Calculated properties

## hydrogen interstitial (H_i) in amorphous In-Mg oxide with In:Mg = 5:1, averaged over the O sites of 2 In + 1 Mg type
DFT-r2SCAN results
remark: a learned potential made the glass; not checked against measurements
ΔE relative to the O-site average, q = +1: -0.46 eV